Simulation summary

Within BEEF-vdW, tetragonal Hf6MoWCo4 [I4/mmm] is found to have an average volume per atom of 16.7 Å³/atom.
tetragonal Ba2PbSrO4 [P4/mmm] was studied in WC, where its θD from the mean sound velocity equals 311.1 K and its harmonic average of the effective mass of holes over crystal directions equals 0.211 m_e.
Experimentally, Al0.2Ga0.8Sb (alloy, F-43m) has a band gap of 0.94 eV (300 K, cast ingot, p-type 8.6e17 to 2.8e18 cm-3, optical). orthorhombic Ga4AlSb5 [Imm2] (strained +4.5% in shear between [001] and [010]) was studied in HSE06 hybrid DFT, where its calculated minimum direct band gap equals 0.784 eV, its E_strained − E_unstrained equals 7.937 meV/atom and its shear component of the stress tensor equals 1.947 GPa.
Within r2SCAN meta-GGA, monoclinic BeMg3S4 [Cm] is found to have a mass density of 2.135 g cm⁻³, an average nearest-neighbour interatomic distance of 2.281 Å, a lattice parameter along the a axis of 12.82 Å, a b of 3.835 Å, a unit-cell parameter c of 6.739 Å and a cell angle beta (conventional cell) of 99.42 deg.
Within HISS, orthorhombic Ti3MoIr2 [Cmmm] (remark: without LO-TO splitting) is found to have a top zone-centre optical mode of 325 cm-1.
Mg6S3OSe2 [P1] was studied in GGA-PBEsol, where its average volume per atom equals 21.3 Å³/atom.
Within GGA-PBEsol, orthorhombic HfZr3Pt8 [Immm] is found to have an average DOS within approximately ±0.4 eV of the Fermi level of 0.659 states/eV per atom.
Within GGA-PBEsol, tetragonal Nb2TiAu2 [I4/mmm] (at the lattice parameters of Nb2VAu2) is found to have a phonon-induced electrical resistivity parallel to the basal plane at 300 K of 26.80 μΩ·cm, a phonon-induced electrical resistivity in the c direction at 300 K of 58.23 μΩ·cm, an electron-phonon coupling constant λ of 0.572 and an electron mean free path at 300 K of 3.510 nm.
Within optB88-vdW, monoclinic In2Ga2Sb3As [C2] (remark: doubtful: it includes the strain energy of another functional's geometry) is found to have a mixing energy relative to InGaAs2 and InGaSb2 in the I-42d structure of 10.25 meV/atom.
Within GGA-PBEsol, trigonal Ge3S2Te [P-3m1] is found to have a GH of 49.11 GPa, a modulus of elasticity (Hill average) of 117.9 GPa, an elastic stiffness c11 of 127.6 GPa, an elastic stiffness c12 of 28.40 GPa, an elastic stiffness c13 of 43.39 GPa and an elastic stiffness c33 of 105.5 GPa.
Within r2SCAN+SOC, monoclinic RhTeS2 [C2/m] (biaxial ε∥ = +2.4%, (001) plane) is found to have a calculated band gap of 0.00 eV.
orthorhombic Sr4SiGeO8 [F222] (strained +2.25% in shear between [100] and [001]) was studied in B3LYP, where its calculated band gap equals 5.54 eV.
Within PBEsol+U, orthorhombic Mg2Zn2STe3 [Pmm2] (+2% uniaxial strain parallel to [100]) is found to have an E_strained − E_unstrained of 1.625 meV/atom and a tension-positive uniaxial stress of 0.984 GPa.
Within SevenNet-l3i5 (machine-learned potential), monoclinic SrRuO4F [C2/m] (remark: without LO-TO splitting) is found to have a top zone-centre optical mode of 870 cm-1.
Within rVV10, monoclinic TiZrSnS6 [Cm] (biaxial ε∥ = -0.8%, (001) plane) is found to have an E_strained − E_unstrained of 0.801 meV/atom and an average in-plane stress (σxx + σyy)/2 (tensile > 0) of -0.725 GPa.
ZnInAlS4 [I-4] (-3% biaxial strain in the (100) plane) was studied in r2SCAN+D3(BJ)-ATM, where its relative permittivity εr (electronic contribution, averaged over directions) equals 5.205 and its n∞ (orientational average) equals 2.281.
Within SevenNet-0 (machine-learned potential), tetragonal TiAuZn2 [P4/mmm] is found to have a GH of 36.48 GPa, a modulus of elasticity (Hill average) of 100.2 GPa, an elastic stiffness c11 of 166.9 GPa, an elastic stiffness c12 of 118.6 GPa, an elastic stiffness c13 of 104.9 GPa and an elastic stiffness c33 of 205.3 GPa.
Within GGA-PBEsol, Au2TeS3 [Cc] is found to have a mass density of 7.509 g cm⁻³, an average nearest-neighbour interatomic distance of 2.322 Å, a lattice parameter along the a axis of 6.810 Å, a b of 11.32 Å, a unit-cell parameter c of 7.842 Å and a cell angle beta (conventional cell) of 115.3 deg.
Within SevenNet-l3i5+D3(BJ) (machine-learned potential), B4CO4 [I-4] is found to have an average volume per atom of 6.6 Å³/atom.
Within EV93, trigonal SrCa2Sb2 [P-3m1] is found to have a calculated band gap of 1.49 eV.
In the lab, La2O3 (C-form, Ia-3) shows an optical gap of 5.6 eV (film, onset of strong absorption, UV absorption edge). Within GGA-PBEsol, hexagonal La2O3 [P-3m1] is found to have a calculated minimum direct band gap of 3.883 eV.
Within HSE06 hybrid DFT, monoclinic Fr2Na3I3Cl2 [Cm] is found to have an electron effective mass m* of 0.33 m_e.
Within GGA-PBEsol, tetragonal TiMo2 [P4/nmm] is found to have a bulk modulus B0 of 202 GPa.
Within GGA-PBEsol, tetragonal NbVAu2 [P4/mmm] (biaxially strained by +1.5% in the (110) plane, cell otherwise fixed) (remark: without LO-TO splitting) is found to have a top zone-centre optical mode of 200 cm-1.